{"compound": "BaIr3Zn2", "space_group": "P6/mmm", "method": "r2SCAN", "CIELAB lightness L*": 84, "color coordinate a*": 0.00, "b* coordinate in CIELAB colour space": 1, "C* (CIELAB color)": 1}